First-principles data

[PW91] Ni₄AgCuSn₂ [#6], +1.5% shear deformation between [001] and [010]: density of states within about 0.2 eV of the Fermi level = 0.588 states/eV per atom
[DFT-PBEsol] Pt₃Ag [#65]: density of states within about 0.2 eV of the Fermi level = 0.883 states/eV per atom
[revPBE] Pd₂Ge [#194]: volume = 16 Å³ per atom
[hybrid DFT (HSE06)] ScInO₃ [#194]: calculated band gap = 3.7 eV
[DFT-PBE] AgAlTe₂ [#122], (001) biaxial strain, ε = +2.25%: lattice constant a = 6.553 Å, lattice constant c = 11.88 Å, density = 5.079 g/cm³, mean distance to the nearest neighbour = 2.712 Å, shortest distance from Te to its first shell of neighbours = 2.669 Å, longest distance from Te to its first shell of neighbours = 2.839 Å; vs experiment: unstrained AgAlTe2 (chalcopyrite, I-42d): a = 6.3, c = 11.84 Å (298 K)
[DFT-PBEsol] Sr3GaNbO7 [I4mm], +1% biaxial strain in the (001) plane: lattice constant a = 3.963 Å, lattice constant c = 20.69 Å, density = 5.494 g/cm³, mean distance to the nearest neighbour = 2.089 Å, shortest distance from Ga to its first shell of neighbours = 1.934 Å, longest distance from Ga to its first shell of neighbours = 1.991 Å
[MACE-MPA-0 (machine-learned potential)] La₂ScAlO₆ [#14]: shear modulus (Hill average) = 90.83 GPa, Young's modulus (Hill average) = 231.8 GPa
[DFT-PBEsol] GaSb [#166], pressure: 2 GPa: volume = 22 Å³ per atom